Computed values

| compound | system | method | remark | ΔE_B(In 1s, initial state) with respect to the pristine-film In average [eV] | In 1s BE shift (initial state only, same atom, defective minus pristine) [eV] |
|---|---|---|---|---|---|
| amorphous InGaZnO4 of low density (4.75 g/cm³) | In atom (with a share of the trapped electrons; neighbours O at 2.15, 2.17, 2.19 and 2.58 Å; nearest metal Ga at 2.65 Å; 1.97 Å from the defect) at an O vacancy holding one H (charge -1; as H on metal; the missing O was bonded to 2 In and 1 Ga; nearest metals Ga at 1.9 Å, In at 2.0 Å, In at 2.2 Å, Zn at 3.3 Å and Zn at 3.4 Å) | r²SCAN | not checked against measurements; a learned potential made the glass; the structure isn't a minimum in HSE06; metals trap two of the electrons, and in HSE06 such forms are almost never as stable as charge +1; without the cell's charged background, about 0.2 eV higher per unit of positive charge; with the core hole its sign may differ | 0.58 | 0.23 |